{"formula": "bare TiN(100) surface", "case": "surface Ti atom (bonded to 5 N and H; 0.1 Å below the adsorbate-free surface's top heavy atom) beside intact adsorbed SiHMe3, coverage 0.86 per nm²", "xc": "PBEsol ΔSCF on r²SCAN+rVV10 geometries", "remark": "its lab check passed, but had no case like this; its calibration, in a metal, may not carry over", "Ti 2p3/2 core-electron binding energy (CEBE) from E_F on a scale anchored to one measured line [eV]": 454.79}
{"formula": "clean (001)-oriented C54 TiSi2 surface", "case": "surface Ti atom (bonded to 8 Si, and to N of the adsorbate; level with the adsorbate-free surface's top heavy atom) beside intact adsorbed NH3, coverage 0.64 per nm²", "xc": "PBEsol ΔSCF on r²SCAN+rVV10 geometries", "remark": "its lab check passed, but had no case like this; the thin slab distorts; the surface is metastable, as it has a lower form; its calibration, in a metal, may not carry over", "Ti 2p3/2 core-electron binding energy (CEBE) from E_F on a scale anchored to one measured line [eV]": 453.96}